| Crystal | Functional | Remark | Result |
|---|---|---|---|
| Si hopping along Si⁰-Si²⁺-O at a rough Si(001)/SiO2 interface (entry 18: Si-Si 2.34 Å, Si-O-Si 140°) | HSE06 (CP2K, on relaxed structures) | - | form. energy w.r.t. the atom in c-Si 3.94 eV |
| Ru (10-13) GB decorated with O on the dilated substitutional site | r2SCAN (CP2K, on a learned potential's structure, mesh ang: 28, transmission mesh ang: 130) | - | area-specific resistance (ASR) 0.686 fΩ m² |
| oxygen on a monolayer of Ir on Pd(111) at +4% strain | the mean of r2SCAN and BEEF-vdW | - | differential O adsorption energy from 1/2 to 1 ML -1.21 eV; surface–subsurface layer swap energy with adsorbed O 0.13 eV per atom |
| oxygen on a monolayer of Ti on Ir on Pt(111) at +0.6% strain | r2SCAN (our DFT code, four layers) | - | O adsorption energy at 1/4 ML coverage -7.02 eV |
| O_ads on Al(111) (O2 dose 300 L, dosing temperature 600 K) | the mean of r2SCAN and BEEF-vdW | a bulk oxide is more stable | chemisorption energy of the last oxygen atoms added -4.86 eV; average O adsorption energy -4.87 eV |
| B hopping along Si¹⁺-O-Si⁴⁺ at a Si(110)/SiO2 interface, model A (across 34: Si-O-Si 164°) at +0.7% strain | HSE06 (VASP, on relaxed structures, mesh: 1, relaxer: hse06) | - | migration energy 1.21 eV |
| Σ13(510) Cu GB (variant 2) with O_i in cavity 2 | r2SCAN (CP2K, on a learned potential's structure, mesh ang: 28, transmission mesh ang: 130) | - | area-specific resistance (ASR) 0.579 fΩ m² |
| substitutional B on Si site 3 (3 Ti and 3 Si neighbors) in layer 1 of the a-Ti0.50Si0.50/Si interface (sample 23) | HSE06 with spin–orbit coupling | - | E_seg relative to the bulk -0.72 eV; electron Schottky barrier shift ΔφBn 0.112 eV |
| B_Si at the a-Ni0.50Si0.50/Si contact (plane 1, site 1, 4 Si neighbours, sample 3) | r2SCAN (VASP, relaxed) | - | E_seg relative to the bulk -0.17 eV; electron Schottky barrier shift ΔφBn 0.099 eV; ΔV on dopant incorporation -16.0 Å^3 |
| a-Ti0.50Si0.50/Si contact sample #7 with Si-site As in the film (site #3, neighbors 7 × Ti, 1 × Si) | HSE06 with spin–orbit coupling | - | E_seg relative to the bulk -1.04 eV; electron Schottky barrier shift ΔφBn -0.008 eV |
| Sb for Si in plane 5 (site 1, with 4 Si as neighbours) at a contact of amorphous Mo0.33Si0.67 on Si, sample 2 | HSE06 with spin–orbit coupling | - | E_seg relative to the bulk -0.47 eV; electron Schottky barrier shift ΔφBn -1.113 eV |
| Sn for Si in plane 1 (site 3, with 4 Ti and 2 Si as neighbours) at a contact of amorphous Ti0.50Si0.50 on Si, sample 7 | r²SCAN | - | ΔV on dopant incorporation 5.91 Å^3; residual energy after dopant removal 0.0018 eV; magnitude of the residual volume change after removing the dopant 0.13 Å^3 |
| O/Ru(0001) at +2% strain after exposure to 300 L of O2 at 600 K | kinetic Monte Carlo on the mean of r2SCAN and BEEF-vdW | - | coverage of adsorbed oxygen 0.80 ML |
| substitutional S on Si site 4 (1 Co and 4 Si neighbors) in layer 2 of the a-Co0.50Si0.50/Si interface (sample 2) | r²SCAN | - | ΔV on dopant incorporation 6.00 Å^3; residual energy after dopant removal 0.00027 eV; magnitude of the residual volume change after removing the dopant 0.040 Å^3 |
| Cl-doped Ir Σ13(320) boundary (dopant on the loose substitutional site) | r²SCAN | - | per-defect segregation energy -3.27 eV; volume expansion per unit boundary area 1.21 Å |
| Si hopping along Si³⁺-Ge(for O)-Si⁴⁺ at a Si(001)/SiO2 interface, model A (across 1: Si-O-Si 118°) at +0.3% strain | PET-MAD (a learned potential) | - | site energy difference (final site minus initial site) -0.580 eV |